DFT results

CaH2 in Fm-3m was studied in HSE (remark: or more), where its smallest HSE06-calculated vertical energy distance from the hole band to the next band near the VB edge equals 3.00 eV.